Calculated properties

Crystal, Symmetry, Functional, Density of states within about 0.4 eV of the Fermi energy [states/eV per atom]
RuIr3, P4/mmm, optB86b-vdW, 0.928